Computed values

compound & system & method & remark & E$_c$ − ε(2+/1+) [eV] & donor ionization energy (1+/0) [eV] & ε(2+/1+) − E$_v$ [eV] & ε(1+/0) − E$_v$ [eV] \\
\hline
self-trapped holes (a peroxide at charge +2) in amorphous InGaZnO4 & on atoms within a few Å of an O site at the top of the valence band, originally bonded to Zn at 1.91 Å, In at 2.04 Å, In at 2.10 Å & HSE06 & a learned potential made the glass; not checked against measurements, and a related check on crystals missed; a single hole may be bound too weakly; one site in one model & 1.27 & 1.83 & 1.20 & 0.64 \\